DFT results

formula & space group & method & result \\
\hline
KMgP & #129 & diffusion Monte Carlo on cohesion (with LDA's fixed nodes, against r²SCAN+rVV10) & diffusion Monte Carlo correction to the cohesive energy -0.17 eV per atom \\
V2Ni9Cu & P4/mmm & DFT-r2SCAN & K$_{0}$ 229 GPa \\